DFT results

At the LAK level, trigonal ordered Ge₀.₅Si₀.₅O₂ [P3] (P3 order with 50% unlike pairs) (remark: doubtful: it includes the strain energy of another functional's geometry) shows an energy relative to the P321 order of 1.928 meV/atom.